Calculated properties

Within scalar-relativistic MP2, an isolated pair of neutral W and Tl atoms (lowest electronic state found, relative to the separate atoms) (remark: not checked against measurements) is found to have an E_int at R = 0.9 Å of 545.5 eV, an E_int at R = 1 Å of 337.7 eV and an E_int at R = 1.1 Å of 214.7 eV.
a pair of neutral Br and I atoms in vacuum (lowest-energy state found, with respect to the isolated atoms) was studied in scalar-relativistic Hartree-Fock (remark: not checked against measurements), where its E_int at R = 0.3 Å equals 10875.8 eV, its E_int at R = 0.35 Å equals 7430.8 eV, its E_int at R = 0.4 Å equals 5174.4 eV, its E_int at R = 0.45 Å equals 3660.3 eV, its E_int at R = 0.5 Å equals 2678.3 eV and its E_int at R = 0.6 Å equals 1544.3 eV.
Within scalar-relativistic LDA, a pair of neutral Na and Cs atoms in vacuum (lowest-energy state found, with respect to the isolated atoms) (remark: not checked against measurements) is found to have an E_int at R = 3.25 Å of -0.628 eV.
the isolated neutral Ir–Ir diatomic system (lowest-energy state found, with respect to the isolated atoms) was studied in scalar-relativistic r²SCAN (remark: not checked against measurements), where its E_int at R = 0.45 Å equals 7773.1 eV, its E_int at R = 0.5 Å equals 5429.5 eV, its E_int at R = 0.6 Å equals 2766.0 eV, its E_int at R = 0.7 Å equals 1522.2 eV, its E_int at R = 0.8 Å equals 872.8 eV and its E_int at R = 0.9 Å equals 513.4 eV.